{"formula": "GeSi3(11-20) slab", "sg": "R3m", "case": "H-terminated 5.9 Å slab", "xc": "DFT (PBE)", "ionization potential [eV]": 4.8}
{"formula": "MgHg2Te3(100) slab", "sg": "I-4m2", "case": "slab thickness = 4.6 Å", "xc": "DFT (PBEsol)", "ionization potential [eV]": 5.3}
{"formula": "In2AlAs2Sb(100) slab", "sg": "Imm2", "case": "slab thickness = 4.3 Å", "xc": "WC", "ionization potential [eV]": 5.1}
{"formula": "GeSiO4(100) slab", "sg": "Cmmm", "case": "slab thickness = 12.1 Å", "xc": "SCAN", "ionization potential [eV]": 8.5}